Calculated properties

| crystal | symmetry | system | method | result |
|---|---|---|---|---|
| TaAu2 | P6/mmm | - | r2SCAN+rVV10 | energy above competing phases 29 meV/atom; states at Fermi level 0.27 per eV per atom |
| Bi2MoO6 | Pca21, No. 29 | temperature: 900, bands: hse06, carriers: electrons, doping: 19 | phonons at Γ and the response to a field (r2SCAN) | static permittivity, as AMSET was given it 40.4; polar phonon's effective energy 47 meV |
| NaTeO3 | R3 | (10-14) surface | r²SCAN | surface energy 0.44 J/m2 |
| Sc4Se3S | R-3m | - | r2SCAN+rVV10 | volume 19.5 Å³/atom |
| Ba4HfTi3O12(100) slab | I4mm, No. 107 | - | r²SCAN | surface energy 1.46 J/m2 |
| NaAlSb4(103) slab | Pnma, No. 62 | - | r2SCAN+rVV10 | surface energy 0.58 J/m2 |
| Sr4Ta3VO12 | R-3, No. 148 | - | r²SCAN | contrast of the reflectance between polarisations at 555 nm 8 points |
| Rb4La2BiSbF16 | P1, No. 1 | - | PBEsol, at 0 K, by one route | spontaneous polarisation 21.0 μC/cm² |